First-principles data

Q: What does DFT-PBE give for Bi2InGaO6 [P-6m2]?
A: The calculated band gap is 1.36 eV.

Q: What does hybrid DFT (HSE06) give for Ga2PSb [P3m1] (on the lattice of In2PSb)?
A: The calculated band gap is 0.00 eV.